DFT results

HSE06@PBE predicts that alpha-BrSe has a theoretical minimum direct band gap of 2.174 eV.